Simulation summary

- Ru₂Al₃ in I4/mmm, Mo substitutional on Ru (Mo_Ru): optB86b-vdW on r2SCAN geometries (remark: not checked against measurements) solution energy (against bulk Mo and bulk Ru) 1.93 eV
- La atom inserted into amorphous TaC, seeded in the largest open-volume sites and relaxed, site-averaged: RPBE on r2SCAN geometries (remark: not checked against measurements; a learned potential made the glass; an estimate, as the glass settled further at some sites; the glass settled further at some sites) solution energy (against bulk La) -0.13 eV
- RuSi in Pm-3m, Os substitutional on Si (Os_Si), chemical potentials bounded by the elemental phases or spontaneous vacancy formation, competing compounds not considered: r2SCAN meta-GGA (remark: not checked against measurements; may not be converged with the cell's size) solution energy (Ru-rich, Os from bulk Os) 3.68 eV, solution energy (Si-rich, Os from bulk Os) 3.95 eV
- NiSi₂ in Fm-3m, Ga substitutional on Ni (Ga_Ni): optB86b-vdW on r2SCAN geometries (remark: not checked against measurements) solution energy (against bulk Ga and bulk Ni) 3.24 eV
- Nb in Im-3m, Cl trapped at a vacancy, Cl next to 5 Nb, including the vacancy's formation, Cl taken from HCl with release of H2: RPBE on rescaled r2SCAN geometries (remark: not checked against measurements) solution energy (without zero-point energy) 2.32 eV, solution energy (with zero-point energy from r2SCAN) 2.31 eV
- TiSi in Pnma, interstitial Ni: PBEsol on r2SCAN geometries (remark: not checked against measurements) solution energy (against bulk Ni) 1.33 eV
- RuTi in Pm-3m, one Cl atom captured by the Ru monovacancy, Cl coordinated by 4 Ti and 1 Ru, vacancy formation energy included, Cl referenced to Cl₂ gas and removed Ru to elemental Ru: r2SCAN+rVV10 on rescaled r2SCAN geometries (remark: not checked against measurements) solution energy (without zero-point energy) 3.23 eV, solution energy (with zero-point energy from r2SCAN) 3.26 eV
- Mo₃Si in Pm-3n, one C atom captured by the Si monovacancy, C neighboring 6 Mo, incl. Si vacancy formation, μ_C from CH₄ with H₂ as product, μ_Si from pure Si: r2SCAN+rVV10 on rescaled r2SCAN geometries (remark: not checked against measurements) solution energy (without zero-point energy) 5.98 eV, solution energy (with zero-point energy from r2SCAN) 5.36 eV
- Ta₂AlC in P6₃/mmc, Zr substitutional on Al (Zr_Al): PBEsol on r2SCAN geometries (remark: not checked against measurements) solution energy (against bulk Zr and bulk Al) 0.85 eV
- an extra Pt atom in hydrogenated amorphous silicon carbonitride (SiCN:H) with 39% H, charge +2, Fermi level at mid-gap, mean over cells' lowest sites: r2SCAN+rVV10 on r2SCAN geometries (remark: not checked against measurements; the glass is a bond-switching model; the glass settled further in some cells) solution energy (against bulk Pt) 3.76 eV, solution energy (against a free Pt atom) -2.35 eV
- IrO₂ in P4₂/mnm, Ge substitutional on O (Ge_O): r2SCAN meta-GGA (remark: not checked against measurements) solution energy (against bulk Ge and O2) 5.39 eV
- interstitial Mg atom in a-SiOₓ (x = 1.75), charge state q = +1, electron chemical potential at midgap, average over the cells' most stable sites: HSE06 on r2SCAN geometries (remark: not checked against measurements; the glass is a bond-switching model) solution energy (against a free Mg atom) -0.03 eV
- TiN in Fm-3m, Sb substitutional on Ti (Sb_Ti): RPBE on r2SCAN geometries (remark: not checked against measurements) solution energy (against bulk Sb and bulk Ti) 7.80 eV
- Ga atom inserted into amorphous TaB₂, seeded in the largest open-volume sites and relaxed, site-averaged: PBEsol on r2SCAN geometries (remark: not checked against measurements; a learned potential made the glass; an estimate, as the glass settled further at some sites) solution energy (against bulk Ga) 1.16 eV
- CuAl₂ in I4/mcm, Re substitutional on Al (Re_Al), chemical potentials bounded by the elemental phases or spontaneous vacancy formation, competing compounds not considered: optB86b-vdW on r2SCAN geometries (remark: not checked against measurements) solution energy (Cu-rich, Re from bulk Re) 0.96 eV, solution energy (Al-rich, Re from bulk Re) 1.20 eV
- ZrC in Fm-3m, Ag substitutional on Zr (Ag_Zr): RPBE on r2SCAN geometries (remark: not checked against measurements) solution energy (against bulk Ag and bulk Zr) 7.13 eV
- Ti₅Si₃ in P6₃/mcm, Hf substitutional on Ti (Hf_Ti), lowest of the nonequivalent sites, elemental-reference or zero-vacancy-energy bounds for the rich limits, equilibrium with other compounds disregarded: PBEsol on r2SCAN geometries (remark: not checked against measurements) solution energy (Ti-rich, Hf from bulk Hf) -0.07 eV, solution energy (Si-rich, Hf from bulk Hf) -1.42 eV
- an extra Ga atom in amorphous Ni55W45, relaxed from the largest voids, mean over sites: PBEsol on r2SCAN geometries (remark: not checked against measurements; a learned potential made the glass) solution energy (against bulk Ga) -0.42 eV
- Ni₃Si in Pm-3m, interstitial Be (Beᵢ): RPBE on r2SCAN geometries (remark: not checked against measurements) solution energy (against bulk Be) 1.94 eV
- TiB₂ in P6/mmm, Ir substitutional on Ti (Ir_Ti), chemical potentials bounded by the elemental phases or spontaneous vacancy formation, competing compounds not considered: optB86b-vdW on r2SCAN geometries (remark: not checked against measurements; may not be converged with the cell's size) solution energy (Ti-rich, Ir from bulk Ir) 5.11 eV, solution energy (B-rich, Ir from bulk Ir) 1.82 eV
- Ir atom inserted into amorphous Ga₂O₃, charge state q = +2, electron chemical potential at midgap, average over the cells' most stable sites: HSE06 on r2SCAN geometries (remark: not checked against measurements; a learned potential made the glass; charge or spin leaves the guest in some cells; an electronic state is unsure; the glass settled further in some cells) solution energy (against a free Ir atom) -5.52 eV
- IrSi in Pnma, Os on Si's site: optB86b-vdW on r2SCAN geometries (remark: not checked against measurements) solution energy (against bulk Os and bulk Si) 3.65 eV
- Sn atom inserted into amorphous LaAlO₃, charge state q = +4, electron chemical potential at midgap, average over the cells' most stable sites: HSE06 on r2SCAN geometries (remark: not checked against measurements; a learned potential made the glass) solution energy (against a free Sn atom) -1.81 eV
- MoN in Pnma, Ga on N's site: RPBE on r2SCAN geometries (remark: not checked against measurements; the perfect host can distort, which makes this less sure) solution energy (against bulk Ga and N2) 4.70 eV